DFT results

With PBEsol on HSE06 geometries, we obtain for a pair made of a substitutional nitrogen impurity at the oxygen site and interstitial copper (N_O–Cuᵢ) in α-Al₂O₃ (charge +2, spin 1, about C1 symmetry, nucleus: Cu with 5 O at 1.93 to 2.01 Å, 1 N at 1.94 Å and 2 Al at 2.26 to 2.28 Å, part of the defect and with the most spin) (remark: not checked against measurements) a quadrupole coupling eQVzz/h of ⁶³Cu of 39.4 MHz.
Calculations on a pair made of a substitutional barium impurity at the hafnium site and interstitial copper (Ba_Hf–Cuᵢ) in monoclinic HfO₂ (charge +1, spin 1, about C1 symmetry, nucleus: Cu with 4 O at 1.90 to 1.93 Å and 2 Hf at 2.55 to 2.56 Å, part of the defect and with the most spin) with DD-PBE0 on HSE06 geometries (remark: not checked against measurements) yield a quadrupole coupling eQVzz/h of ⁶³Cu of 16.8 MHz.